DFT results

At the r2SCAN+rVV10 level, one Ar atom in hydrogenated amorphous silicon carbonitride (SiCN:H) with 21% H (modelled as Si46N32C26H28) (at one cell's lowest site, centred 2.08 Å from the nearest atom of the undisturbed glass, closest contact Ar to H 2.59 Å) (remark: not checked against measurements; the glass is a bond-switching model; bonds of the glass change) shows a solution energy (relative to the free gas, negative if bound) of -0.17 eV and a change in zero-point energy on dissolution of 0.01 eV.
At the PBEsol on r2SCAN geometries level, an extra Ru atom in amorphous silicon oxycarbide with 9% C and no H (charge +3, Fermi level at mid-gap, mean over cells' lowest sites) (remark: not checked against measurements; the glass is a bond-switching model) shows a formation energy in the Ru-rich limit (bulk Ru reference) of 8.89 eV and an E_sol (ref. free Ru atom) of 1.13 eV.
At the r2SCAN level, interstitial W in amorphous Ru50Ta50 (seeded in the largest open-volume sites and relaxed, site-averaged) (remark: not checked against measurements; a learned potential made the glass) shows a formation energy in the W-rich limit (bulk W reference) of 1.07 eV.
According to r2SCAN+rVV10 on r2SCAN geometries, interstitial Na in amorphous Na2Si2O5 (charge state q = +1, electron chemical potential at midgap, average over the cells' most stable sites) (remark: not checked against measurements; a learned potential made the glass) has a formation energy in the Na-rich limit (bulk Na reference) of -1.56 eV and an E_sol (ref. free Na atom) of -2.69 eV.
At the DD-PBE0 on r2SCAN geometries level, an extra Na atom in amorphous ZrO2 (charge +1, Fermi level at mid-gap, mean over cells' lowest sites) (remark: not checked against measurements; a learned potential made the glass) shows an E_sol (ref. free Na atom) of -3.32 eV.
At the PBEsol on rescaled RPBE geometries level, the O–vacancy complex in Co [P6_3/mmc] (ferromagnetic, O coordinated by 5 Co, including the vacancy formation energy, referenced to H2O with H2 released) (remark: not checked against measurements) shows an energy of solution ΔE_sol (ZPE not included) of 3.48 eV and a solution energy including RPBE zero-point energy of 3.25 eV.
At the r2SCAN level, the Au interstitial in Mo2N [I4_1/amd] (remark: not checked against measurements; the host's order may not be its lowest; the perfect host can distort, which makes this less sure; a lower, rearranged form of the interstitial may be missing) shows an Au defect formation energy (reference: elemental bulk Au) of 5.64 eV.
According to rev-vdW-DF2 on r2SCAN+rVV10 geometries, one N2 molecule in SiO2 in a low-density amorphous state (site of lowest insertion energy in one supercell, nearest atom of the unperturbed glass 3.19 Å from its center, tightest contact N–O 3.18 Å) (remark: not checked against measurements; the glass is a bond-switching model) has a solution energy (relative to the free gas, negative if bound) of -0.20 eV.
According to PBEsol on r2SCAN geometries, interstitial Ru in amorphous Si3N4 (charge state q = -1, electron chemical potential at midgap, average over the cells' most stable sites) (remark: not checked against measurements; a learned potential made the glass; the guest binds to a flaw of the glass in some cells) has a formation energy in the Ru-rich limit (bulk Ru reference) of 2.66 eV and an E_sol (ref. free Ru atom) of -5.11 eV.
At the optB86b-vdW on r2SCAN geometries level, Ni on the Si site in CoSi2 [Fm-3m] (element-rich limits at μ_i = μ_i(pure element) or where a vacancy formation energy reaches zero, other compounds neglected) (remark: not checked against measurements) shows a solution energy of Ni under Co-rich conditions, relative to bulk Ni of 0.36 eV and a solution energy of Ni under Si-rich conditions, relative to bulk Ni of 1.03 eV.
At the r2SCAN on r2SCAN+rVV10 geometries level, one N2 molecule in Al2O3 in the amorphous state (site of lowest insertion energy in one supercell, nearest atom of the unperturbed glass 2.16 Å from its center, tightest contact N–O 2.36 Å) (remark: not checked against measurements; a learned potential made the glass; for the intact gas, which may also react with the glass) shows a solution energy (relative to the free gas, negative if bound) of 1.25 eV.
According to DD-PBE0 on r2SCAN geometries, an extra Cu atom in organosilicate glass (SiCOH) with one methyl group to three Si (charge +2, Fermi level at mid-gap, mean over cells' lowest sites) (remark: not checked against measurements; the glass is a bond-switching model) has an E_sol (ref. free Cu atom) of 0.55 eV.